[HSE06] Ru6Pt (0001) in #166, film 15.4 angstroms in thickness: near-Fermi-level density of states (DOS, window half-width ≈ 0.2 eV) = 0.836 states/eV per atom
[r²SCAN-L] β-Si3N4 in P63/m, Nb substituting for Si, 8.33% Nb: calculated largest spacing between adjacent energy levels near the Fermi level = 2.047 eV, calculated ε(lowest unoccupied) − ε(highest occupied) = 0.462 eV; vs experimental value: undoped Si3N4 (amorphous): band gap = 5.0 eV (approximate value)
[HSE06] TiMo3STe7 in #6: near-Fermi-level density of states (DOS, window half-width ≈ 0.4 eV) = 0.338 states/eV per atom
[r2SCAN] Sc8Te in #189, B_{i}[0] center, 27-atom cell, Sc-rich growth conditions: defect formation energy = -0.20 eV
[optB88-vdW] VMo3B4 in #6 (remark: doubtful: it includes the strain energy of another functional's geometry): enthalpy of mixing ΔH_mix from the Pnma end members VB and MoB = -10.43 meV per atom
[WC] WCr4Ga in #216, Cd_{Ga} center, 1 out of 4: near-Fermi-level density of states (DOS, window half-width ≈ 0.4 eV) = 0.678 states/eV per atom
[HISS] W5Ag2 in C2/m, (110) surface, 13.1 Å film: calculated band gap = 0.00 eV
[HSE06] Sr2Zn3O5 (010) in #71, film 6.3 angstroms in thickness: calculated band gap = 2.63 eV
[HSE06] Ba2AuP (11-20) in #166, film 18.5 angstroms in thickness: electron affinity (EA) = 2.50 eV
[r²SCAN+SOC] Ca2Ni4InSb3 in #21: near-Fermi-level density of states (DOS, window half-width ≈ 0.4 eV) = 0.530 states/eV per atom
[HSE06] LaRhGa4Si2 in P4/mmm: atomic volume = 18.3 A^3/atom
[PBEsol] CaSn2S3 in #139: lowest optical-branch frequency at the BZ center (negative for an imaginary mode) = 53.91 cm^-1
[mBEEF] TaRh2Al (100) in #139, film 4.0 angstroms in thickness: E_vac − EF = 4.66 eV
[PBEsol] Na2YInI6 in R3, Hg substituting for Na (site 2 of 2), 1 in 6 (remark: doubtful: the moment doesn't fit the electron count, so bands are partly filled on this k-mesh): net spin magnetic moment per cell = 0.778 Bohr magnetons, largest local spin magnetic moment μ_spin = 0.283 Bohr magnetons
[TM] D019 trititanium aluminide, Re_{Al} center, 1 out of 6: ΔE_sub = 1.50 eV
[HSE06] Mg3Zn3S4Se2 in #8: calculated largest spacing between adjacent energy levels near the Fermi level = 3.295 eV, calculated ε(lowest unoccupied) − ε(highest occupied) = 3.295 eV
[HSE06] Sc4O5 (001) in #87, film 4.3 angstroms in thickness: calculated Eg^dir = 0.495 eV
[r2SCAN] Hf2CoAu (010) in #11, film 6.2 angstroms in thickness: near-Fermi-level density of states (DOS, window half-width ≈ 0.2 eV) = 0.947 states/eV per atom
[HSE06] Rb2PoBr6 in Fm-3m: cell parameter a = 11.10 Å, mass density = 4.169 g/cm³, mean nearest-neighbour (NN) spacing = 3.015 Å, smallest interatomic separation = 2.755 Å
[PET-OMAD-S (machine-learned potential)] HfZrN2 in #59, W_{Hf} center, 1 out of 8: ΔE_sub = 3.08 eV
[PBEsol] LaScTl2Se4 in P2/m, Cd substituting for Tl (site 2 of 2), 1 in 8 (remark: doubtful): net spin magnetic moment per cell = 0.324 Bohr magnetons, largest local spin magnetic moment μ_spin = 0.080 Bohr magnetons
[PET-OMat-S (machine-learned potential)] Hf4MnFe3 (110) in #123, film 4.4 angstroms in thickness: surface formation energy = 1.93 J/m²
[PBEsol] AuRhO2 in P63/mmc, (10-10) surface, 8.0 Å film: calculated band gap = 0.00 eV
[TASK] CsRbCaCl4, (100) film, about 8 Å thick, with Ba for the outermost Ca: ionization potential (IP) = 6.52 eV